Simulation summary

DFT-r2SCAN gives an O atom (bonded to 2 In and 2 Zn; 3.19 Å from the defect) at an O vacancy (charge +2; the missing O was bonded to 1 In and 2 Ga; nearest metals Ga at 1.9 Å, Ga at 2.2 Å, In at 2.3 Å, Zn at 2.8 Å and Zn at 2.9 Å) in amorphous InGaZnO4 (remark: not checked against measurements; a learned potential made the glass; without the cell's charged background, about 0.2 eV higher per unit of positive charge; with the core hole its sign may differ) an O 1s BE shift (initial state only) vs. mean O BE of the defect-free film of -0.14 eV and an O 1s binding energy shift without final-state effects, relative to the same atom in the absence of the defect of -0.21 eV.